First-principles data

- Sc3NiAu2 [P4/mmm]: DFT-r2SCAN mean atomic volume 18.1 Å³ per atom